Ti(NMe2)4 adsorbed on hydroxylated anatase TiO2(001), with 4.7 terminal OH per nm², coverage 0.78 per nm², intact; HSE06-D3//r2SCAN+rVV10 (remark: not checked against measurements; the real surface's reconstruction is left out; at best metastable, as a reacted form is lower in r2SCAN+rVV10); adsorption energy (negative if bound) -1.49 eV